First-principles data

## tetragonal YNiB$_4$ [I4/mmm, #139]
r²SCAN results
ε′(633 nm): 1.1
imaginary part of the relative permittivity at 633 nm: 17

## Sc2Hf2Ag [I4/mmm]
r²SCAN results
ε′(633 nm): -6.6
imaginary part of the relative permittivity at 633 nm: 16

## monoclinic Sc$_6$P$_5$Se [C2/m, #12]
r²SCAN results
ε′(633 nm): 10
imaginary part of the relative permittivity at 633 nm: 10

## orthorhombic CaCu$_4$Si$_2$ [Cmmm, #65]
r²SCAN results
ε′(633 nm): -6.7
imaginary part of the relative permittivity at 633 nm: 9.5

## Sr2PdAl6 [P-3m1]
r²SCAN results
ε′(633 nm): -7.6
imaginary part of the relative permittivity at 633 nm: 18

## hexagonal Sr$_3$AgAl$_3$Ge$_2$ [P$\bar{6}$2m, #189]
r²SCAN results
ε′(633 nm): 1.8
imaginary part of the relative permittivity at 633 nm: 29

## orthorhombic ZrCuAu$_2$ [Pmmn, #59]
r²SCAN results
ε′(633 nm): 0.57
imaginary part of the relative permittivity at 633 nm: 19

## monoclinic Pd$_3$Au$_2$In$_2$ [C2/m, #12]
r²SCAN results
ε′(633 nm): -7.4
imaginary part of the relative permittivity at 633 nm: 11